According to r2SCAN meta-GGA, GaSc<sub>3</sub>N<sub>4</sub> (C2/m) has a mean distance from the Sc site to its 6 nearest neighbours of 2.233 Å. According to r2SCAN meta-GGA, Sc<sub>2</sub>O<sub>3</sub> (C2/m) has a mean distance from the Sc site to its 6 nearest neighbours of 2.151 Å. At the r2SCAN meta-GGA level, Sc<sub>6</sub>AsP<sub>4</sub>Bi (C2/m) shows a mean distance from the Sc site to its 6 nearest neighbours of 2.738 Å. According to r2SCAN meta-GGA, wolframite-type ScTaO<sub>4</sub> has a mean distance from the Sc site to its 6 nearest neighbours of 2.123 Å.